Simulation summary

Compound & Case & Method & Result \\
\hline
the third transition state in the aqueous cleavage of the Sn-O bond of Sn(OH)3-OSi(OH)3 (a cluster model of a silicate of Sn) by HF2⁻ & 3 further explicit waters, etchant at 1 mol/L, a path on which the metal first binds the new group; at this point: Sn-O breaks & ωB97M-V/SMD//B3LYP-D4 & Sn-O WBO (bond to leaving group) 0.06; q$_{IAO}$(central Sn) 2.02 e; partial charge on the leaving oxygen from intrinsic atomic orbital analysis -0.91 e \\
second transition state in the aqueous cleavage of the Sn-O bond of Sn(CH3)2(OH)-OSn(OH)2CH3 (a cluster model of a tin-oxo resist) by HF with H3O⁺ & 3 further explicit waters, etchant at 1 mol/L, its parts already together, a path on which the metal first binds the new group; at this point: Sn-O forms and Sn-O breaks & ωB97M-V/SMD//B3LYP-D4 & Sn-O WBO (bond to leaving group) 0.09; q$_{IAO}$(central Sn) 1.75 e; partial charge on the leaving oxygen from intrinsic atomic orbital analysis -0.88 e; Sn-O Wiberg bond order (forming bond) 0.24 \\